Relaxed structures from a DFT study of these cases:
- the reaction Al(CF3COO)* + F* + CF3COOH(g) → Al(CF3COO)2* + HF(g) at a top Al atom (originally bonded to 6 F) on α-AlF3(01-12) at its sixfold site
- the reaction Al(CF3COO)2* + F* → Al vacancy + AlF(CF3COO)2(g) at a top Al atom (originally bonded to 6 F) on α-AlF3(01-12) at its sixfold site
- the reaction Al* + 3 F* → Al vacancy + AlF3(g) at a top Al atom (originally bonded to 6 F) on α-AlF3(01-12) at its sixfold site
- the reaction Al* + 3 F* + 2 CF3COOH(g) → Al vacancy + AlF(CF3COO)2(g) + 2 HF(g) at a top Al atom (originally bonded to 6 F) on α-AlF3(01-12) at its sixfold site
- the vacancy left by removing a top Al atom (originally bonded to 6 F) and 3 F on α-AlF3(01-12) at its sixfold site
- the etch reaction AlF3(s) + 2 CF3COOH(g) → AlF(CF3COO)2(g) + 2 HF(g) of bulk AlF3 (R-3c)
- a top Al atom (originally bonded to 6 F) carrying 1 CF3COO (the surface has 1 F fewer) on α-AlF3(01-12) at its sixfold site
- a top Al atom (originally bonded to 6 F) carrying 2 CF3COO (the surface has 2 F fewer) on α-AlF3(01-12) at its sixfold site

They can include metastable forms and reference structures, such as a clean host or a free molecule. Learned potentials proposed many of the starting structures, and made any amorphous part.

A slab (Al48C4F148O4), relaxed in r2SCAN+rVV10 with the first 56 atoms held:
204
Lattice="13.872 0 0 0.5614 13.8607 0 0 0 30" pbc="T T F"
F 6.68 0.451 6
F 13.616 0.451 6.001
F 3.353 3.916 6
F 10.285 3.914 6.001
F 6.958 7.379 6.001
F 13.898 7.383 6
F 3.633 10.847 6
F 10.57 10.849 6
F 1.965 0.369 7.363
F 8.901 0.369 7.363
F 3.991 1.794 7.396
F 10.927 1.794 7.397
F 5.574 3.834 7.363
F 12.509 3.834 7.362
F 0.663 5.26 7.395
F 7.6 5.259 7.396
F 2.246 7.3 7.363
F 9.181 7.299 7.362
F 4.272 8.725 7.396
F 11.207 8.725 7.395
F 5.854 10.765 7.363
F 12.791 10.765 7.363
F 0.944 12.19 7.396
F 7.88 12.19 7.396
Al 0.153 0.141 7.579
Al 7.089 0.141 7.579
Al 3.762 3.606 7.579
Al 10.697 3.606 7.58
Al 0.434 7.072 7.579
Al 7.37 7.071 7.579
Al 4.042 10.536 7.579
Al 10.978 10.537 7.579
Al 3.605 0.18 7.966
Al 10.541 0.18 7.967
Al 0.277 3.646 7.966
Al 7.214 3.645 7.967
Al 3.886 7.111 7.966
Al 10.822 7.111 7.965
Al 0.559 10.576 7.966
Al 7.494 10.576 7.966
F 6.93 1.913 8.076
F 13.866 1.913 8.076
F 2.002 3.298 8.083
F 8.938 3.297 8.086
F 3.603 5.378 8.076
F 10.539 5.378 8.075
F 5.611 6.763 8.085
F 12.546 6.763 8.082
F 7.211 8.843 8.075
F 14.147 8.843 8.077
F 2.283 10.227 8.084
F 9.219 10.228 8.083
F 3.883 12.308 8.076
F 10.819 12.308 8.077
F 5.891 13.693 8.084
F 12.827 13.693 8.084
F 4.143 3.344 9.423
F 11.078 3.335 9.426
F 0.809 6.802 9.418
F 7.746 6.805 9.419
F 4.417 10.268 9.42
F 11.36 10.265 9.416
F 1.087 13.751 9.447
F 8.029 13.754 9.451
F 3.302 0.607 9.617
F 10.253 0.604 9.621
F 6.901 4.056 9.617
F 13.831 4.06 9.614
F 3.567 7.537 9.614
F 10.504 7.529 9.615
F 7.171 10.993 9.611
F 14.103 11.007 9.608
F 5.472 0.606 10.896
F 12.409 0.603 10.912
F 0.669 2.015 10.934
F 7.614 2.014 10.94
F 2.129 4.07 10.858
F 9.07 4.058 10.871
F 4.271 5.49 10.884
F 11.204 5.475 10.897
F 5.729 7.538 10.878
F 12.663 7.528 10.874
F 0.937 8.947 10.858
F 7.879 8.941 10.87
F 2.402 10.993 10.866
F 9.343 10.983 10.855
F 4.559 12.411 10.873
F 11.514 12.407 10.891
Al 3.879 3.746 11.139
Al 10.816 3.732 11.141
Al 0.545 7.211 11.13
Al 7.481 7.21 11.134
Al 4.157 10.678 11.135
Al 11.09 10.668 11.125
Al 0.284 0.273 11.192
Al 7.219 0.271 11.205
Al 0.418 3.754 11.343
Al 10.951 7.207 11.35
Al 0.688 10.674 11.329
Al 7.626 10.669 11.344
Al 3.761 0.284 11.352
Al 10.699 0.273 11.357
Al 7.35 3.749 11.35
Al 4.015 7.219 11.35
F 3.493 2.05 11.612
F 10.443 2.031 11.635
F 5.595 3.433 11.617
F 12.535 3.426 11.613
F 7.092 5.517 11.593
F 14.027 5.519 11.599
F 2.26 6.895 11.611
F 9.199 6.887 11.612
F 3.76 8.981 11.61
F 10.705 8.97 11.612
F 5.869 10.345 11.609
F 12.805 10.344 11.605
F 7.387 12.418 11.61
F 14.316 12.427 11.615
F 2.566 13.811 11.621
F 9.523 13.791 11.615
F 6.936 0.665 12.942
F 3.562 4.223 12.871
F 10.5 4.167 12.887
F 7.176 7.666 12.876
F 14.103 7.685 12.866
F 3.835 11.144 12.871
F 10.753 11.14 12.853
F 13.846 0.688 12.959
F 1.072 10.367 13.044
F 4.177 0.005 13.052
F 11.176 0.02 13.101
F 0.83 3.537 13.051
F 7.755 3.559 13.061
F 11.335 6.929 13.072
F 4.396 6.962 13.074
F 8.011 10.36 13.055
F 9.101 0.71 14.193
F 2.21 0.694 14.312
F 1.187 12.527 14.299
F 8.192 12.492 14.33
F 4.307 2.187 14.403
F 12.645 4.134 14.358
F 5.713 4.194 14.422
F 0.939 5.643 14.417
F 2.378 7.61 14.419
F 9.327 7.586 14.424
F 4.515 9.102 14.425
F 11.493 9.071 14.382
F 5.99 11.043 14.418
F 12.896 11.069 14.362
Al 3.978 3.909 14.522
Al 10.917 3.897 14.538
F 7.876 5.638 14.47
Al 0.641 7.376 14.516
Al 7.577 7.37 14.531
Al 4.244 10.842 14.524
Al 11.164 10.793 14.489
Al 0.526 0.429 14.625
F 11.224 2.135 14.617
Al 7.371 0.378 14.678
Al 0.811 10.812 14.836
Al 3.934 0.425 14.889
Al 10.725 0.379 14.856
Al 0.548 3.898 14.875
Al 7.469 3.882 14.893
Al 11.089 7.337 14.907
Al 4.144 7.353 14.915
Al 7.762 10.811 14.888
F 0.211 2.13 15.004
F 7.135 2.127 14.984
F 5.674 0.061 15.079
F 2.348 3.578 15.097
F 9.291 3.559 15.1
F 10.782 5.538 15.147
F 3.817 5.558 15.126
F 5.943 7.047 15.096
F 12.892 7.034 15.093
F 0.491 9.026 15.117
F 7.443 9.008 15.133
F 9.566 10.441 15.091
F 2.599 10.523 15.097
F 4.108 12.482 15.12
F 10.969 12.456 15.088
O 12.511 0.055 15.47
F 14.296 11.262 16.409
O 0.54 0.06 16.495
O 7.921 0.228 16.456
O 10.105 0.754 16.549
F 3.592 0.856 16.459
F 7.229 4.215 16.508
F 0.199 4.28 16.458
F 3.849 7.766 16.498
F 10.823 7.773 16.489
F 7.505 11.226 16.477
C 13.758 13.718 16.562
C 8.953 0.588 17.044
F 12.087 12.495 17.712
C 13.113 13.323 17.906
F 12.11 0.584 18.488
C 8.841 0.848 18.566
F 14.003 12.758 18.689
F 7.582 1.031 18.925
F 9.555 1.924 18.897
F 9.894 13.647 19.219

A slab (Al48C4F148O4), relaxed in r2SCAN+rVV10 with the first 56 atoms held:
204
Lattice="13.872 0 0 0.5614 13.8607 0 0 0 30" pbc="T T F"
F 6.68 0.451 6
F 13.616 0.451 6.001
F 3.353 3.916 6
F 10.285 3.914 6.001
F 6.958 7.379 6.001
F 13.898 7.383 6
F 3.633 10.847 6
F 10.57 10.849 6
F 1.965 0.369 7.363
F 8.901 0.369 7.363
F 3.991 1.794 7.396
F 10.927 1.794 7.397
F 5.574 3.834 7.363
F 12.509 3.834 7.362
F 0.663 5.26 7.395
F 7.6 5.259 7.396
F 2.246 7.3 7.363
F 9.181 7.299 7.362
F 4.272 8.725 7.396
F 11.207 8.725 7.395
F 5.854 10.765 7.363
F 12.791 10.765 7.363
F 0.944 12.19 7.396
F 7.88 12.19 7.396
Al 0.153 0.141 7.579
Al 7.089 0.141 7.579
Al 3.762 3.606 7.579
Al 10.697 3.606 7.58
Al 0.434 7.072 7.579
Al 7.37 7.071 7.579
Al 4.042 10.536 7.579
Al 10.978 10.537 7.579
Al 3.605 0.18 7.966
Al 10.541 0.18 7.967
Al 0.277 3.646 7.966
Al 7.214 3.645 7.967
Al 3.886 7.111 7.966
Al 10.822 7.111 7.965
Al 0.559 10.576 7.966
Al 7.494 10.576 7.966
F 6.93 1.913 8.076
F 13.866 1.913 8.076
F 2.002 3.298 8.083
F 8.938 3.297 8.086
F 3.603 5.378 8.076
F 10.539 5.378 8.075
F 5.611 6.763 8.085
F 12.546 6.763 8.082
F 7.211 8.843 8.075
F 14.147 8.843 8.077
F 2.283 10.227 8.084
F 9.219 10.228 8.083
F 3.883 12.308 8.076
F 10.819 12.308 8.077
F 5.891 13.693 8.084
F 12.827 13.693 8.084
F 4.143 3.344 9.422
F 11.077 3.336 9.426
F 0.809 6.802 9.418
F 7.746 6.804 9.419
F 4.417 10.268 9.42
F 11.36 10.265 9.417
F 1.087 13.75 9.447
F 8.029 13.754 9.452
F 3.302 0.606 9.617
F 10.253 0.605 9.621
F 6.902 4.056 9.617
F 13.83 4.06 9.614
F 3.566 7.537 9.613
F 10.504 7.529 9.614
F 7.171 10.994 9.611
F 14.103 11.006 9.608
F 5.472 0.606 10.898
F 12.409 0.603 10.912
F 0.668 2.014 10.935
F 7.614 2.014 10.941
F 2.128 4.069 10.857
F 9.069 4.059 10.872
F 4.27 5.49 10.883
F 11.204 5.476 10.897
F 5.729 7.538 10.876
F 12.663 7.528 10.873
F 0.937 8.946 10.859
F 7.879 8.942 10.868
F 2.403 10.992 10.867
F 9.343 10.984 10.855
F 4.559 12.411 10.873
F 11.514 12.408 10.891
Al 3.879 3.746 11.138
Al 10.816 3.733 11.142
Al 0.545 7.211 11.131
Al 7.481 7.21 11.133
Al 4.158 10.678 11.135
Al 11.09 10.668 11.125
Al 0.284 0.272 11.192
Al 7.219 0.271 11.206
Al 0.417 3.754 11.343
Al 4.016 7.218 11.35
Al 10.951 7.207 11.349
Al 0.688 10.673 11.329
Al 7.626 10.669 11.343
Al 3.761 0.284 11.352
Al 10.699 0.274 11.357
Al 7.35 3.749 11.351
F 3.493 2.049 11.612
F 10.443 2.031 11.635
F 5.595 3.433 11.616
F 12.534 3.426 11.614
F 7.092 5.518 11.592
F 14.027 5.518 11.599
F 2.26 6.894 11.611
F 9.199 6.887 11.611
F 3.761 8.98 11.61
F 10.705 8.971 11.612
F 5.87 10.346 11.609
F 12.805 10.344 11.606
F 7.387 12.419 11.611
F 14.316 12.426 11.616
F 2.566 13.81 11.621
F 9.523 13.791 11.616
F 6.936 0.666 12.944
F 3.558 4.223 12.869
F 10.499 4.167 12.889
F 7.175 7.669 12.873
F 14.104 7.682 12.867
F 3.836 11.144 12.871
F 10.755 11.142 12.853
F 13.846 0.685 12.959
F 1.071 10.366 13.045
F 4.177 0.003 13.052
F 11.176 0.022 13.101
F 0.827 3.537 13.052
F 7.757 3.557 13.062
F 11.337 6.929 13.071
F 4.396 6.961 13.073
F 8.012 10.362 13.055
F 9.1 0.711 14.194
F 2.21 0.693 14.31
F 1.188 12.525 14.3
F 8.191 12.494 14.335
F 4.308 2.185 14.397
F 12.643 4.135 14.366
F 5.712 4.192 14.409
F 0.937 5.641 14.423
F 2.379 7.607 14.422
F 9.328 7.59 14.415
F 4.516 9.1 14.427
F 11.495 9.072 14.377
F 5.992 11.043 14.416
F 12.897 11.07 14.368
Al 3.978 3.907 14.518
Al 10.914 3.9 14.541
F 7.88 5.64 14.462
Al 0.641 7.374 14.518
Al 7.579 7.371 14.527
Al 4.246 10.841 14.524
Al 11.164 10.794 14.489
Al 0.526 0.427 14.625
F 11.22 2.137 14.619
Al 7.37 0.381 14.681
Al 0.813 10.81 14.837
Al 3.933 0.425 14.888
Al 10.724 0.381 14.856
Al 0.549 3.894 14.877
Al 7.465 3.887 14.893
Al 4.145 7.35 14.915
Al 11.088 7.34 14.904
Al 7.763 10.811 14.888
F 0.208 2.126 15.002
F 7.138 2.131 14.99
F 5.674 0.064 15.081
F 2.349 3.573 15.093
F 9.289 3.566 15.109
F 10.781 5.542 15.148
F 3.817 5.555 15.124
F 5.945 7.043 15.092
F 12.891 7.035 15.095
F 0.492 9.024 15.117
F 7.443 9.008 15.131
F 9.566 10.442 15.091
F 2.601 10.521 15.096
F 4.109 12.482 15.121
F 10.967 12.458 15.086
O 12.511 0.054 15.47
F 14.305 11.256 16.412
O 0.539 0.058 16.496
O 7.923 0.23 16.458
F 3.587 0.862 16.455
F 7.206 4.239 16.501
F 0.207 4.269 16.463
F 3.856 7.756 16.501
F 10.815 7.782 16.484
F 7.506 11.22 16.478
O 10.107 0.753 16.551
C 13.757 13.713 16.562
C 8.956 0.59 17.046
F 12.086 12.485 17.706
C 13.113 13.313 17.904
F 12.109 0.57 18.491
C 8.842 0.842 18.569
F 14.002 12.744 18.685
F 7.587 1.064 18.918
F 9.588 1.889 18.918
F 9.853 13.618 19.213

A slab (Al48C4F148O4), relaxed in r2SCAN+rVV10 with the first 56 atoms held:
204
Lattice="13.872 0 0 0.5614 13.8607 0 0 0 30" pbc="T T F"
F 6.68 0.451 6
F 13.616 0.451 6.001
F 3.353 3.916 6
F 10.285 3.914 6.001
F 6.958 7.379 6.001
F 13.898 7.383 6
F 3.633 10.847 6
F 10.57 10.849 6
F 1.965 0.369 7.363
F 8.901 0.369 7.363
F 3.991 1.794 7.396
F 10.927 1.794 7.397
F 5.574 3.834 7.363
F 12.509 3.834 7.362
F 0.663 5.26 7.395
F 7.6 5.259 7.396
F 2.246 7.3 7.363
F 9.181 7.299 7.362
F 4.272 8.725 7.396
F 11.207 8.725 7.395
F 5.854 10.765 7.363
F 12.791 10.765 7.363
F 0.944 12.19 7.396
F 7.88 12.19 7.396
Al 0.153 0.141 7.579
Al 7.089 0.141 7.579
Al 3.762 3.606 7.579
Al 10.697 3.606 7.58
Al 0.434 7.072 7.579
Al 7.37 7.071 7.579
Al 4.042 10.536 7.579
Al 10.978 10.537 7.579
Al 3.605 0.18 7.966
Al 10.541 0.18 7.967
Al 0.277 3.646 7.966
Al 7.214 3.645 7.967
Al 3.886 7.111 7.966
Al 10.822 7.111 7.965
Al 0.559 10.576 7.966
Al 7.494 10.576 7.966
F 6.93 1.913 8.076
F 13.866 1.913 8.076
F 2.002 3.298 8.083
F 8.938 3.297 8.086
F 3.603 5.378 8.076
F 10.539 5.378 8.075
F 5.611 6.763 8.085
F 12.546 6.763 8.082
F 7.211 8.843 8.075
F 14.147 8.843 8.077
F 2.283 10.227 8.084
F 9.219 10.228 8.083
F 3.883 12.308 8.076
F 10.819 12.308 8.077
F 5.891 13.693 8.084
F 12.827 13.693 8.084
F 4.141 3.34 9.419
F 11.059 3.337 9.448
F 0.816 6.802 9.42
F 7.744 6.805 9.419
F 4.424 10.273 9.419
F 11.342 10.278 9.445
F 1.092 13.731 9.423
F 8.03 13.734 9.424
F 3.296 0.607 9.616
F 10.236 0.578 9.626
F 6.914 4.075 9.614
F 13.845 4.074 9.612
F 3.569 7.54 9.613
F 10.507 7.532 9.612
F 7.192 11.009 9.613
F 14.114 11.009 9.611
F 5.464 0.609 10.89
F 12.391 0.576 10.909
F 0.682 2.011 10.864
F 7.608 2.015 10.876
F 2.138 4.071 10.869
F 9.072 4.054 10.935
F 4.276 5.49 10.881
F 11.21 5.464 10.874
F 5.732 7.537 10.873
F 12.675 7.523 10.864
F 0.957 8.947 10.865
F 7.878 8.949 10.869
F 2.414 11.006 10.857
F 9.351 10.993 10.932
F 4.56 12.42 10.881
F 11.496 12.395 10.918
Al 0.28 0.278 11.136
Al 7.214 0.279 11.138
Al 3.883 3.748 11.135
Al 0.55 7.207 11.134
Al 7.486 7.21 11.135
Al 4.159 10.68 11.133
Al 10.829 3.73 11.198
Al 11.103 10.657 11.187
Al 0.426 3.744 11.345
Al 7.35 3.749 11.346
Al 4.02 7.219 11.348
Al 10.96 7.188 11.34
Al 0.703 10.675 11.334
Al 7.625 10.676 11.344
Al 3.749 0.288 11.351
Al 10.679 0.256 11.369
F 3.491 2.049 11.615
F 10.435 2.009 11.632
F 5.594 3.418 11.59
F 12.561 3.392 11.601
F 7.091 5.514 11.606
F 14.043 5.508 11.614
F 2.268 6.891 11.611
F 9.2 6.884 11.6
F 3.766 8.984 11.61
F 10.713 8.955 11.623
F 12.832 10.333 11.608
F 5.87 10.356 11.598
F 7.374 12.444 11.611
F 14.331 12.439 11.617
F 2.557 13.819 11.62
F 9.487 13.805 11.624
F 6.947 0.751 12.886
F 13.838 0.769 12.867
F 3.603 4.214 12.877
F 10.594 4.173 12.932
F 7.168 7.676 12.869
F 14.118 7.689 12.868
F 10.839 11.119 12.949
F 3.857 11.15 12.875
F 11.366 6.869 13.033
F 1.143 10.404 13.043
F 4.158 0.016 13.069
F 0.864 3.47 13.051
F 7.666 3.474 13.063
F 4.399 6.959 13.071
F 7.96 10.383 13.059
F 11.578 13.767 13.127
F 11.242 2.091 14.197
F 12.732 4.134 14.34
F 11.544 8.961 14.254
F 12.973 11.071 14.259
F 8.149 12.536 14.344
F 2.154 0.675 14.389
F 4.296 2.155 14.411
F 0.986 5.637 14.382
F 7.863 5.615 14.434
F 2.391 7.615 14.441
F 9.329 7.577 14.353
F 4.527 9.096 14.413
F 1.239 12.583 14.365
Al 7.31 0.399 14.535
Al 0.424 0.462 14.499
Al 3.993 3.896 14.531
F 5.731 4.12 14.506
Al 0.65 7.367 14.519
Al 7.595 7.353 14.514
Al 4.248 10.829 14.528
F 5.994 11.039 14.473
F 9.083 0.573 14.633
Al 11.267 10.638 14.599
Al 11.001 3.841 14.664
Al 0.825 10.825 14.844
Al 3.902 0.415 14.905
Al 10.887 0.486 14.89
F 9.262 3.481 14.941
Al 0.575 3.905 14.885
Al 7.511 3.856 14.902
Al 4.159 7.347 14.913
Al 11.099 7.283 14.858
Al 7.775 10.788 14.883
F 9.552 10.478 14.971
F 5.69 0.07 15.111
F 12.669 0.168 15.118
F 7.173 2.041 15.125
F 0.282 2.093 15.128
F 2.375 3.563 15.096
F 10.755 5.546 15.083
F 3.842 5.551 15.12
F 5.959 7.04 15.084
F 12.916 6.996 15.098
F 0.497 9.032 15.109
F 7.462 8.995 15.145
F 2.616 10.522 15.11
F 4.122 12.48 15.122
O 11.238 12.569 15.565
F 10.791 7.794 16.411
F 0.471 11.322 16.405
F 3.597 0.827 16.487
O 11.278 3.398 16.452
F 7.329 4.213 16.519
F 0.31 4.316 16.475
F 3.89 7.764 16.5
O 11.637 10.64 16.454
F 7.589 11.267 16.469
O 10.682 1.234 16.564
C 11.603 11.865 16.596
C 10.915 2.373 17.055
F 12.931 13.369 17.847
C 11.955 12.471 17.972
F 10.867 13.061 18.472
C 10.711 2.494 18.585
F 12.344 11.514 18.787
F 9.545 1.938 18.921
F 10.718 3.758 18.967
F 11.695 1.842 19.215

A slab (Al48C4F148O4), relaxed in r2SCAN+rVV10 with the first 56 atoms held:
204
Lattice="13.872 0 0 0.5614 13.8607 0 0 0 30" pbc="T T F"
F 6.68 0.451 6
F 13.616 0.451 6.001
F 3.353 3.916 6
F 10.285 3.914 6.001
F 6.958 7.379 6.001
F 13.898 7.383 6
F 3.633 10.847 6
F 10.57 10.849 6
F 1.965 0.369 7.363
F 8.901 0.369 7.363
F 3.991 1.794 7.396
F 10.927 1.794 7.397
F 5.574 3.834 7.363
F 12.509 3.834 7.362
F 0.663 5.26 7.395
F 7.6 5.259 7.396
F 2.246 7.3 7.363
F 9.181 7.299 7.362
F 4.272 8.725 7.396
F 11.207 8.725 7.395
F 5.854 10.765 7.363
F 12.791 10.765 7.363
F 0.944 12.19 7.396
F 7.88 12.19 7.396
Al 0.153 0.141 7.579
Al 7.089 0.141 7.579
Al 3.762 3.606 7.579
Al 10.697 3.606 7.58
Al 0.434 7.072 7.579
Al 7.37 7.071 7.579
Al 4.042 10.536 7.579
Al 10.978 10.537 7.579
Al 3.605 0.18 7.966
Al 10.541 0.18 7.967
Al 0.277 3.646 7.966
Al 7.214 3.645 7.967
Al 3.886 7.111 7.966
Al 10.822 7.111 7.965
Al 0.559 10.576 7.966
Al 7.494 10.576 7.966
F 6.93 1.913 8.076
F 13.866 1.913 8.076
F 2.002 3.298 8.083
F 8.938 3.297 8.086
F 3.603 5.378 8.076
F 10.539 5.378 8.075
F 5.611 6.763 8.085
F 12.546 6.763 8.082
F 7.211 8.843 8.075
F 14.147 8.843 8.077
F 2.283 10.227 8.084
F 9.219 10.228 8.083
F 3.883 12.308 8.076
F 10.819 12.308 8.077
F 5.891 13.693 8.084
F 12.827 13.693 8.084
F 4.14 3.343 9.424
F 11.08 3.336 9.423
F 0.809 6.803 9.421
F 7.748 6.804 9.418
F 4.416 10.267 9.42
F 11.361 10.264 9.416
F 1.087 13.752 9.451
F 8.023 13.754 9.45
F 3.296 0.606 9.616
F 10.243 0.614 9.613
F 6.899 4.056 9.616
F 13.836 4.053 9.619
F 3.566 7.538 9.613
F 10.506 7.532 9.613
F 7.178 10.993 9.612
F 14.111 11.003 9.612
F 5.464 0.602 10.901
F 12.407 0.608 10.891
F 7.609 2.014 10.937
F 2.126 4.066 10.87
F 9.069 4.061 10.867
F 4.27 5.488 10.879
F 11.208 5.478 10.886
F 5.732 7.537 10.872
F 12.668 7.528 10.876
F 0.943 8.946 10.872
F 7.884 8.941 10.869
F 2.402 10.99 10.881
F 9.349 10.987 10.864
F 4.554 12.412 10.869
F 11.513 12.408 10.875
F 0.664 2.012 10.956
Al 3.879 3.745 11.14
Al 10.815 3.737 11.137
Al 0.549 7.21 11.136
Al 7.484 7.209 11.133
Al 4.162 10.677 11.134
Al 11.095 10.668 11.126
Al 0.275 0.272 11.198
Al 7.215 0.27 11.204
Al 10.694 0.278 11.335
Al 7.35 3.749 11.35
Al 4.02 7.216 11.347
Al 10.954 7.208 11.346
Al 0.689 10.673 11.338
Al 7.633 10.668 11.346
Al 3.751 0.284 11.351
Al 0.416 3.752 11.356
F 3.491 2.049 11.613
F 10.44 2.037 11.624
F 5.595 3.433 11.618
F 12.532 3.429 11.618
F 7.093 5.517 11.592
F 14.031 5.516 11.609
F 2.264 6.891 11.611
F 9.202 6.885 11.61
F 3.766 8.979 11.611
F 10.706 8.97 11.608
F 5.876 10.344 11.607
F 12.809 10.342 11.606
F 7.386 12.417 11.611
F 14.311 12.427 11.622
F 2.555 13.813 11.627
F 9.52 13.791 11.602
F 6.929 0.666 12.939
F 3.561 4.225 12.872
F 10.506 4.187 12.88
F 7.175 7.667 12.872
F 14.11 7.679 12.875
F 3.851 11.148 12.865
F 10.794 11.132 12.858
F 13.809 0.677 12.978
F 4.149 0.002 13.056
F 11.189 0.023 13.055
F 0.816 3.524 13.074
F 7.762 3.558 13.059
F 11.344 6.929 13.065
F 4.408 6.951 13.067
F 1.041 10.376 13.067
F 8.031 10.361 13.056
F 9.102 0.733 14.149
F 2.153 0.655 14.349
F 1.181 12.518 14.341
F 8.196 12.496 14.333
F 4.284 2.178 14.388
F 12.657 4.142 14.397
F 5.716 4.18 14.421
F 0.945 5.636 14.449
F 2.389 7.605 14.4
F 9.331 7.591 14.403
F 4.558 9.091 14.404
F 11.493 9.08 14.363
F 6.012 11.05 14.395
F 11.251 2.146 14.527
Al 3.981 3.905 14.52
Al 10.923 3.907 14.528
F 7.886 5.637 14.462
Al 0.651 7.369 14.525
Al 7.584 7.37 14.526
Al 4.276 10.832 14.51
Al 11.168 10.807 14.511
F 12.907 11.064 14.526
Al 0.432 0.4 14.656
Al 7.381 0.383 14.674
Al 10.745 0.403 14.792
Al 3.916 0.417 14.881
Al 0.555 3.884 14.903
Al 7.478 3.882 14.892
Al 11.092 7.349 14.894
Al 4.155 7.351 14.903
Al 0.851 10.793 14.878
Al 7.775 10.813 14.889
F 7.142 2.131 14.988
F 10.925 12.499 14.999
F 5.675 0.074 15.07
F 0.214 2.104 15.067
F 2.354 3.571 15.106
F 9.306 3.556 15.099
F 10.782 5.549 15.137
F 3.824 5.556 15.124
F 5.952 7.038 15.097
F 12.894 7.041 15.091
F 0.514 9.014 15.149
F 7.451 9.008 15.129
F 9.574 10.449 15.112
F 2.64 10.482 15.057
F 4.121 12.467 15.127
O 12.546 0.04 15.472
O 7.973 0.241 16.444
F 1.004 0.094 16.517
F 3.608 0.857 16.458
O 10.135 0.863 16.472
F 7.235 4.228 16.503
F 0.23 4.257 16.493
F 3.846 7.78 16.48
F 10.815 7.791 16.472
F 7.487 11.22 16.475
F 0.653 11.268 16.473
C 13.142 13.388 16.741
C 9.007 0.653 16.999
O 12.301 12.747 17.275
C 13.824 0.022 17.491
F 13.652 1.259 17.914
F 0.928 13.118 18.445
C 8.934 0.994 18.505
F 9.133 2.311 18.642
F 7.761 0.674 19.022
F 9.899 0.348 19.164
